Q: What does MACE-MPA-0 (machine-learned potential) give for Au2Pt3 [R-3m, rhombohedral] (sheared by +3% between the [11-20] and [0001] axes)?
A: The lowest zone-center optical phonon frequency (negative if imaginary) is 29.49 cm^-1.

Q: What does HSE give for BaSrZr2O6 [Imm2]?
A: The lowest zone-center optical phonon frequency (negative if imaginary) is 18.03 cm^-1.

Task: estimate the HSE result for Hf2MnRh [P4/mmm].
Answer: lowest zone-center optical phonon frequency (negative if imaginary) 87.60 cm^-1

Q: What does GGA-PBEsol give for HfNbTa2C4 [P2/m]?
A: The lowest zone-center optical phonon frequency (negative if imaginary) is 97.00 cm^-1, the λ is 0.617 and the electronic mean free path ℓ at room temperature is 5.390 nm.